Calculated properties

| formula | space group | case | method | remark | result |
|---|---|---|---|---|---|
| Ni$_3$Cu$_5$ | Cm | - | EAM (force field) | without LO-TO splitting | highest phonon wavenumber at q = 0 (without LO–TO splitting) 270 cm⁻¹ |
| Sn2SbVO6 | Pmm2 | - | DFT-r2SCAN | doubtful: it includes the strain energy of another functional's geometry | E$_f$ -1.48 eV atom⁻¹ |
| ordered Ta$_{0.6}$Nb$_{0.4}$C | R$\bar{3}$m | - | PET-MAD-S 1.6 (machine-learned potential) | - | cell volume per atom 11.2 A^3/atom |
| Ge$_2$HfTiO$_6$ | I4mm | external pressure of 6 GPa | DFT (LDA) | - | orientationally averaged effective hole mass (harmonic average) 0.601 m0 |